First-principles data

An H atom (neighbours Ga at 1.65 Å (which has 3 O), In at 2.05 Å (5 O); nearest O at 2.69 and 2.79 Å) at an O vacancy holding two H (charge +2; as one H on metal and a hydroxyl; the missing O was bonded to 1 In, 1 Ga and 2 Zn; nearest metals Ga at 1.8 Å, In at 2.1 Å, Zn at 2.4 Å, Zn at 2.5 Å and In at 3.5 Å) in amorphous InGaZnO4 (cooled at 270 K/ps) was studied in HSE06 on r2SCAN geometries (remark: such values missed their lab check, which had only other elements; a learned potential made the glass), where its ²H NMR quadrupolar coupling parameter C_Q equals 0.076 MHz and its electric-field-gradient (EFG) asymmetry η equals 0.12.

Within r²SCAN, an H atom (of a hydroxyl; nearest O at 1.035 and 1.50 Å; its O has Ga at 1.96 Å (which has 3 O), Zn at 1.99 Å (4 O), In at 2.30 Å (5 O)) at an O vacancy holding two H (charge +2; as one H on metal and a hydroxyl; the missing O was bonded to 2 In and 2 Ga; nearest metals Ga at 1.8 Å, Ga at 2.2 Å, In at 2.4 Å, In at 2.5 Å and Zn at 3.5 Å) in amorphous In-Ga-Zn oxide (In:Ga:Zn = 4:2:3) (remark: such values missed their lab check, which had only other elements; a learned potential made the glass) is found to have a ²H NMR quadrupolar coupling parameter C_Q of 0.125 MHz and an electric-field-gradient (EFG) asymmetry η of 0.03.

Within LAK on r2SCAN geometries, an H atom (neighbours Ga at 1.60 Å (which has 3 O), Zn at 1.96 Å (4 O), Zn at 2.06 Å (4 O); nearest O at 2.53 and 2.63 Å) at interstitial H (charge -1; as H on metal; nearest metals Ga at 1.6 Å, Zn at 2.0 Å, Zn at 2.1 Å, Zn at 3.2 Å and Zn at 3.3 Å) in a-In–Ga–Zn–O with cation ratio In:Ga:Zn = 1:3:6 (remark: such values missed their lab check, which had only other elements; a learned potential made the glass; usually not the lowest form at this charge) is found to have a ²H NMR quadrupolar coupling parameter C_Q of 0.076 MHz and an electric-field-gradient (EFG) asymmetry η of 0.31.

An H atom (neighbours Zn at 1.61 Å (which has 3 O), Ga at 2.03 Å (4 O); nearest O at 2.52 and 2.59 Å) at an O vacancy holding one H (charge +1; as H on metal; the missing O was bonded to 2 Ga and 1 Zn; nearest metals Zn at 1.9 Å, Ga at 2.1 Å, Ga at 2.2 Å, Ga at 3.2 Å and Zn at 3.2 Å) in amorphous gallium-zinc oxide (1:1 Ga:Zn) was studied in HSE06 on r2SCAN geometries (remark: such values missed their lab check, which had only other elements; a learned potential made the glass), where its ²H NMR quadrupolar coupling parameter C_Q equals 0.070 MHz and its electric-field-gradient (EFG) asymmetry η equals 0.03.

Within HSE06 on r2SCAN geometries, an H atom (neighbours Zn at 1.57 Å (which has 3 O), Ga at 1.82 Å (4 O); nearest O at 2.39 and 2.48 Å; H at 2.25 Å) at an O vacancy holding two H (charge 0; as two H on metals; the missing O was bonded to 1 Ga and 3 Zn; nearest metals Ga at 1.8 Å, Zn at 2.0 Å, Zn at 2.2 Å, Zn at 2.2 Å and Ga at 3.0 Å) in a-In–Ga–Zn–O with cation ratio In:Ga:Zn = 1:3:2 (remark: such values missed their lab check, which had only other elements; a learned potential made the glass) is found to have a ²H NMR quadrupolar coupling parameter C_Q of 0.095 MHz and an electric-field-gradient (EFG) asymmetry η of 0.10.

Within LAK on r2SCAN geometries, an H atom (of a hydroxyl; nearest O at 0.983 and 1.99 Å; its O has In at 2.10 Å (which has 4 O), In at 2.13 Å (5 O)) at interstitial H (charge +1; as a hydroxyl; nearest metals In at 2.7 Å, In at 2.8 Å, In at 3.1 Å, In at 3.2 Å and In at 3.2 Å) in amorphous In2O3 (remark: such values missed their lab check, which had only other elements; a learned potential made the glass; includes a lasting rearrangement of the glass) is found to have a ²H NMR quadrupolar coupling parameter C_Q of 0.240 MHz and an electric-field-gradient (EFG) asymmetry η of 0.08.

Within HSE06 on r2SCAN geometries, an H atom (of a hydroxyl; nearest O at 0.979 and 1.90 Å; its O has Ga at 1.82 Å (which has 4 O), Ga at 1.97 Å (6 O)) at interstitial H (charge +1; as a hydroxyl; nearest metals Ga at 2.3 Å, Ga at 2.4 Å, Ga at 2.5 Å, Ga at 2.5 Å and Ga at 3.1 Å) in amorphous gallium-zinc oxide (5:1 Ga:Zn) (remark: such values missed their lab check, which had only other elements; a learned potential made the glass) is found to have a ²H NMR quadrupolar coupling parameter C_Q of 0.243 MHz and an electric-field-gradient (EFG) asymmetry η of 0.10.

An H atom (neighbours Ga at 1.62 Å (which has 4 O), Ga at 1.70 Å (4 O); nearest O at 2.36 and 2.55 Å) at an O vacancy holding one H (charge -1; as H on metal; the missing O was bonded to 3 Ga; nearest metals Ga at 1.6 Å, Ga at 1.9 Å, Ga at 2.4 Å, Ga at 3.2 Å and Ga at 3.5 Å) in am-Ga$_{2}$O$_{3}$ was studied in r²SCAN (remark: such values missed their lab check, which had only other elements; a learned potential made the glass; metals trap two of the electrons, and in HSE06 such forms are almost never as stable as charge +1), where its ²H NMR quadrupolar coupling parameter C_Q equals 0.091 MHz and its electric-field-gradient (EFG) asymmetry η equals 0.31.

An H atom (neighbours In at 1.92 Å (which has 4 O), In at 1.97 Å (4 O), In at 2.39 Å (5 O); nearest O at 2.66 and 2.79 Å) at an O vacancy holding two H (charge +2; as one H on metal and a hydroxyl; the missing O was bonded to 3 In; nearest metals In at 2.1 Å, In at 2.1 Å, In at 2.3 Å, In at 3.4 Å and In at 3.6 Å) in amorphous In-Zn oxide (In:Zn = 5:1) was studied in LAK on r2SCAN geometries (remark: such values missed their lab check, which had only other elements; a learned potential made the glass; includes a lasting rearrangement of the glass), where its ²H NMR quadrupolar coupling parameter C_Q equals 0.052 MHz and its electric-field-gradient (EFG) asymmetry η equals 0.19.

An H atom (of a hydroxyl; nearest O at 0.966 and 2.44 Å; its O has In at 2.19 Å (which has 6 O), In at 2.21 Å (6 O), In at 2.44 Å (6 O)) at interstitial H (charge +1; as a hydroxyl; nearest metals Zn at 2.3 Å, In at 2.6 Å, In at 2.7 Å, In at 2.7 Å and Zn at 3.0 Å) in amorphous In-Ga-Zn oxide (In:Ga:Zn = 5:1:3) was studied in HSE06 on r2SCAN geometries (remark: such values missed their lab check, which had only other elements; a learned potential made the glass), where its ²H NMR quadrupolar coupling parameter C_Q equals 0.303 MHz and its electric-field-gradient (EFG) asymmetry η equals 0.04.

Within LAK on r2SCAN geometries, an H atom (of a hydroxyl; nearest O at 0.986 and 1.91 Å; its O has In at 2.08 Å (which has 5 O), In at 2.28 Å (4 O), Zn at 2.29 Å (5 O)) at interstitial H (charge -1; as a hydroxyl; nearest metals Zn at 2.3 Å, In at 2.5 Å, In at 2.8 Å, Zn at 2.8 Å and Ga at 3.1 Å) in a-In–Ga–Zn–O with cation ratio In:Ga:Zn = 1:1:2 (remark: such values missed their lab check, which had only other elements; a learned potential made the glass; it may ionize in a larger cell; metals trap two of the electrons, and in HSE06 such forms are almost never as stable as charge +1; includes a lasting rearrangement of the glass) is found to have a ²H NMR quadrupolar coupling parameter C_Q of 0.234 MHz and an electric-field-gradient (EFG) asymmetry η of 0.06.

Within HSE06 on r2SCAN geometries, an H atom (neighbours Ga at 1.65 Å (which has 3 O), Zn at 1.74 Å (3 O); nearest O at 2.67 and 2.72 Å) at an O vacancy holding one H (charge -1; as H on metal; the missing O was bonded to 1 Ga and 2 Zn; nearest metals Ga at 1.9 Å, Zn at 2.0 Å, Zn at 2.5 Å, Zn at 3.5 Å and Zn at 3.6 Å) in a-In–Ga–Zn–O with cation ratio In:Ga:Zn = 1:1:4 (remark: such values missed their lab check, which had only other elements; a learned potential made the glass; metals trap two of the electrons, and in HSE06 such forms are almost never as stable as charge +1; includes a lasting rearrangement of the glass) is found to have a ²H NMR quadrupolar coupling parameter C_Q of 0.062 MHz and an electric-field-gradient (EFG) asymmetry η of 0.53.